## bare ruthenium(0001), reaction HfCp(NMe2)3 → Hf(C5H5)(NMe2)2* + NMe2* (HfCp(NMe2)3 = (cyclopentadienyl)tris(dimethylamido)hafnium) at a full inhibitor layer of benzenethiol (bound by PhSH → C6H5* + S* + ½ H2; 1.9 per nm²), surface cell area 1.57 nm²
optB88-vdW//r2SCAN+rVV10 results
remark: not checked against measurements; from a constrained structure, not a true saddle; the inhibitors move aside, over an unknown barrier
apparent barrier (transition state vs. separated reactants): 0.68 eV
ETS − EIS, with the adsorbed state as initial state (IS): 1.75 eV
ETS(inhibited) − ETS(uninhibited), each at its best site: 2.39 eV

## bare tungsten(110), reaction Si(OH)(OtBu)3 → Si(OtBu)3* + OH* (Si(OH)(OtBu)3 = tris(tert-butoxy)(hydroxy)silane), surface cell area 1.13 nm²
optB88-vdW//r2SCAN+rVV10 results
remark: r2SCAN+rVV10 missed its lab check on barriers; crowded by its periodic images; the saddle may be that of another motion
apparent barrier (transition state vs. separated reactants): -1.58 eV
greatest barrier out of a local minimum on the reaction path: 0.18 eV

## a-Si3N4 with 4.3 NH2/nm² and 4.3 NH/nm², reaction N-H* + Ru(tmm)(CO)3 → N-Ru(CO)3(tmm·H)* (Ru(tmm)(CO)3 = tricarbonyl(trimethylenemethane)ruthenium) at a full inhibitor layer of benzoic acid (bound by PhCOOH + NH2* → C7H5O2* + NH3; 4.3 per nm²), less one molecule per cell,, surface cell area 1.16 nm²
rev-vdW-DF2//r2SCAN+rVV10 results
remark: not checked against measurements; from a constrained structure, not a true saddle; its edge-sharing tetrahedra may be unusually reactive; one patch of a glass that a learned potential made; the slab has a lower form; the true top may be higher
apparent barrier (transition state vs. separated reactants): 2.44 eV
ETS − EIS, with the adsorbed state as initial state (IS): 2.92 eV
ETS(inhibited) − ETS(uninhibited), each at its best site: 2.05 eV

## OH-terminated amorphous SiO2 (4.1 OH nm⁻²), reaction O-H* + HfCp(NMe2)3 → O-Hf(C5H5)(NMe2)2* + HNMe2 (HfCp(NMe2)3 = (cyclopentadienyl)tris(dimethylamido)hafnium) at a full inhibitor layer of acetic acid (bound by AcOH + OH* → C2H3O2* + H2O; 3.4 per nm²), less one molecule per cell,, surface cell area 1.45 nm²
rev-vdW-DF2//r2SCAN+rVV10 results
remark: not checked against measurements; from a constrained structure, not a true saddle; one patch of a glass that a learned potential made; the slab has a lower form
apparent barrier (transition state vs. separated reactants): -0.30 eV
ETS − EIS, with the adsorbed state as initial state (IS): 0.49 eV
ETS(inhibited) − ETS(uninhibited), each at its best site: 1.16 eV

## OH-terminated amorphous Al2O3 (7.2 OH nm⁻²), reaction [CH3O3S]* + MoO2Cl2 → Cl* + [CH3O3S]MoO2Cl at a full inhibitor layer of methanesulfonic acid (bound by MeSO3H + OH* → CH3SO3* + H2O; 3.6 per nm²), less one molecule per cell,, surface cell area 1.11 nm²
optB88-vdW//r2SCAN+rVV10 results
remark: not checked against measurements; one patch of a glass that a learned potential made; the slab has a lower form
apparent barrier (transition state vs. separated reactants): 0.41 eV
ETS − EIS, with the adsorbed state as initial state (IS): 1.70 eV
reaction energy from the separated reactants to the adsorbed products: -0.78 eV
energy of the separated products relative to the separated reactants: 0.79 eV

## OH-terminated amorphous HfO2 (6.7 OH nm⁻²), reaction [C4H10N]* + Hf(NMe2)4 → NMe2* + [C4H10N]Hf(NMe2)3 (Hf(NMe2)4 = tetrakis(dimethylamido)hafnium) at a full inhibitor layer of butylamine (bound by BuNH2 + OH* → C4H10N* + H2O; 4.2 per nm²), less one molecule per cell,, surface cell area 1.19 nm²
r2SCAN+rVV10 results
remark: not checked against measurements; from a constrained structure, not a true saddle; one patch of a glass that a learned potential made; the constraint may raise the top; the products lie above the transition state
apparent barrier (transition state vs. separated reactants): -0.09 eV

## clean TiN(100), reaction WF6 → WF5* + F* at a full inhibitor layer of aniline (bound by aniline → C6H6N* + ½ H2; 4.5 per nm²), surface cell area 1.78 nm²
r2SCAN+rVV10 results
remark: not checked against measurements; from a constrained structure, not a true saddle; the top may be a constrained point on the way into the layer
apparent barrier (transition state vs. separated reactants): 0.71 eV
ETS(inhibited) − ETS(uninhibited), each at its best site: 3.83 eV

## bare Cu(111), reaction [C2H5O]* + RuCp2 → C5H5* + [C2H5O]Ru(C5H5) (RuCp2 = bis(cyclopentadienyl)ruthenium) at a full inhibitor layer of ethanol (bound by EtOH → C2H5O* + ½ H2; 4.7 per nm²), less one molecule per cell,, 1.48 nm² cell
optB88-vdW//r2SCAN+rVV10 results
remark: not checked against measurements; a lower path may exist; an inhibitor lifts off the surface, over an unknown barrier; from a constrained structure, not a true saddle; the true top may be higher
apparent barrier (transition state vs. separated reactants): 1.97 eV
ETS − EIS, with the adsorbed state as initial state (IS): 2.73 eV